Computed values

Within HSE06 hybrid DFT, LiZrRhSn (space group F-43m, no. 216) is found to have a lowest q = 0 optical phonon frequency ν_opt (minus sign if imaginary) of 173.8 cm-1. Within DFT (PBEsol), YHfGe (space group P4/nmm) is found to have a lowest q = 0 optical phonon frequency ν_opt (minus sign if imaginary) of 102.6 cm-1. NiVSb2 (space group P63/mmc) was studied in HSE06 hybrid DFT, where its lowest q = 0 optical phonon frequency ν_opt (minus sign if imaginary) equals 81.71 cm-1. C4H4N6S2 (space group C2/c, no. 15) was studied in rVV10, where its lowest q = 0 optical phonon frequency ν_opt (minus sign if imaginary) equals 52.74 cm-1. Within DFT (PBEsol), Au5Zn4Sn (space group P4/mmm, no. 123) is found to have a lowest q = 0 optical phonon frequency ν_opt (minus sign if imaginary) of 19.29 cm-1. Ga4AlInN6 (space group Cmmm) (-1.6% uniaxial strain along [001]) was studied in DFT (PBEsol), where its lowest q = 0 optical phonon frequency ν_opt (minus sign if imaginary) equals 88.62 cm-1. Zn6Se4TeS (space group C222, no. 21) was studied in Stillinger-Weber (force field), where its lowest q = 0 optical phonon frequency ν_opt (minus sign if imaginary) equals 91.10 cm-1. Au2HgSiS2Se2 (space group Fmm2) was studied in DFT (PBEsol), where its lowest q = 0 optical phonon frequency ν_opt (minus sign if imaginary) equals -27.85 cm-1. Within DFT (PBEsol), CdInAsS (space group R3m, no. 160) is found to have a lowest q = 0 optical phonon frequency ν_opt (minus sign if imaginary) of 41.34 cm-1. C6H2B2Cl2O4 (space group P-1, no. 2) (under 6 GPa pressure) was studied in MACE-MPA-0+D3(BJ) (machine-learned potential), where its lowest q = 0 optical phonon frequency ν_opt (minus sign if imaginary) equals 92.47 cm-1. Ag2CuIn (space group P4/mmm, no. 123) was studied in MACE-MPA-0 (machine-learned potential), where its lowest q = 0 optical phonon frequency ν_opt (minus sign if imaginary) equals 76.70 cm-1. P2S3 (space group Pnma, no. 62) was studied in PET-OMAD-S+D3(BJ) (machine-learned potential), where its lowest q = 0 optical phonon frequency ν_opt (minus sign if imaginary) equals -41.35 cm-1. Within HSE03, TiWN (space group P4/nmm, no. 129) is found to have a lowest q = 0 optical phonon frequency ν_opt (minus sign if imaginary) of 140.0 cm-1. Within EAM (force field), W8Pt (space group I4/mmm, no. 139) is found to have a lowest q = 0 optical phonon frequency ν_opt (minus sign if imaginary) of 95.94 cm-1. ordered GaTe0.5Se0.25S0.25 (space group R3m, no. 160) was studied in PET-OMAD-S+D3(BJ) (machine-learned potential), where its lowest q = 0 optical phonon frequency ν_opt (minus sign if imaginary) equals 26.16 cm-1. Within SevenNet-l3i5 (machine-learned potential), PbGe4S2Te3 (space group Cm, no. 8) is found to have a lowest q = 0 optical phonon frequency ν_opt (minus sign if imaginary) of 32.76 cm-1.